Calculated properties

Q: What does HSE06 give for B5P2AsBi2 [C2, No. 5]?
A: The calculated smallest direct gap is 2.124 eV.

Q: What does PBE0+SOC give for zinc metagermanate [Amm2, No. 38]?
A: The calculated band gap is 4.11 eV.

Task: estimate the PBEsol+DMFT result for Ru2TaMg [Fm-3m, No. 225].
Answer: calculated band gap 0.00 eV

Q: What does r2SCAN give for HfK2Cl2I4 [C2/m, No. 12] ([001] axis strained uniaxially by +2.4%)?
A: The mean electronic relative permittivity is 3.457 and the long-wavelength refractive index (mean over directions) is 1.859.

Task: estimate the LDA result for TiHf2Te6 [C2/m, No. 12].
Answer: density of states within about 0.2 eV of the Fermi level 0.370 states/eV per atom

Q: What does LAK give for IrLi3O4 [Cmmm, No. 65] (remark: not the ground state)?
A: The net magnetic moment is 0.25 μB/atom.

Q: What does LDA give for zinc-blende CdTe [F-43m] (+1.5% uniaxial strain along [110])?
A: The energy relative to the unstrained cell is 0.993 meV/atom and the uniaxial stress, positive in tension is 0.630 GPa.

Q: What does LDA give for RbBrF2 [P63/mmc] (+2% biaxial strain in the (0001) plane)?
A: The energy relative to the unstrained cell is 1.097 meV/atom and the mean in-plane stress, positive in tension is 0.361 GPa.

Q: What does optPBE-vdW give for β1-Cu3Al [Fm-3m]?
A: The volume is 12.7 Å³/atom.

Q: What does r2SCAN give for AgYSe2 [P2/m, No. 10]?
A: The density is 5.590 g/cm³, the mean distance to the nearest neighbour is 2.697 Å, the lattice constant a is 6.955 Å, the lattice constant b is 4.191 Å, the lattice constant c is 7.231 Å and the β of the conventional cell is 90.70 °.
As measured, AgYSe2 (orthorhombic, AgErSe2 type, P212121) has a density of 5.79 g/cm³ (X-ray density).

Q: What does PBEsol give for ZnLa2O2 [I4/mmm, No. 139]?
A: The volume is 21.2 Å³/atom.

Task: estimate the GW (G0W0 from r2SCAN) result for K2H2S [C2/c, No. 15].
Answer: calculated smallest direct gap 6.247 eV

Q: What does MS1 give for RhNb3 [Pm-3n, No. 223] (-1% (111) biaxial strain)?
A: The density of states within about 0.2 eV of the Fermi level is 0.685 states/eV per atom, the energy relative to the unstrained cell is 3.453 meV/atom and the mean in-plane stress, positive in tension is -3.030 GPa.

Q: What does HSE06 give for Rh3IrCr4 [I4/mmm, No. 139]?
A: The formation energy is 0.48 eV/atom.

Task: estimate the r2SCAN result for VMg4SbAs6 [Cm, No. 8].
Answer: mean distance from the Sb site to its 4 nearest neighbours 2.584 Å

Task: estimate the r2SCAN result for HfTi6SiC4 [P-6m2, No. 187] (in the Ti6AlSiC4 lattice).
Answer: resistivity from phonons at 300 K (in the basal plane) 23.95 μΩ cm, resistivity from phonons at 300 K (along c) 172.6 μΩ cm, electron-phonon coupling constant λ 0.400 and electrons' mean free path at 300 K 8.021 nm

Task: estimate the PBEsol result for ordered In0.25Ga0.75As [Pmm2, No. 25].
Answer: volume 23.9 Å³/atom

Q: What does PET-OMat-S (machine-learned potential) give for D022 niobium trialuminide ([100] axis strained uniaxially by -1.5%)?
A: The energy relative to the unstrained cell is 1.934 meV/atom and the uniaxial stress, positive in tension is -2.564 GPa.

Q: What does r2SCAN give for Pd7Ti [I4/mmm, No. 139] (+1.2% (100) biaxial strain)?
A: The lowest optical phonon at the zone centre (negative if imaginary) is 95.14 cm⁻¹.

Task: estimate the mBEEF result for SrAgP [P-6m2] (on the lattice of SrPdP).
Answer: density of states within about 0.2 eV of the Fermi level 0.300 states/eV per atom and mean Fermi velocity 3.879 10⁵ m/s

Task: estimate the HSE06 result for Cu2Nb [P6/mmm, No. 191] (at 12 GPa).
Answer: calculated band gap 0.00 eV

Q: What does r2SCAN+SOC give for CuVTi2 [P42/mmc, No. 131]?
A: The formation energy is -0.02 eV/atom.

Task: estimate the PET-MAD-S 1.6 (machine-learned potential) result for Al4AgTi5 [P4/mmm, No. 123].
Answer: shear modulus (Hill average) 62.87 GPa, Young's modulus (Hill average) 158.6 GPa, elastic constant C11 198.1 GPa, elastic constant C12 48.54 GPa, elastic constant C13 89.32 GPa and elastic constant C33 148.8 GPa

Q: What does r2SCAN+D3(BJ)-ATM give for fergusonite lutetium niobate ([100] axis strained uniaxially by +0.8%)?
A: The mean electronic relative permittivity is 4.610 and the long-wavelength refractive index (mean over directions) is 2.147.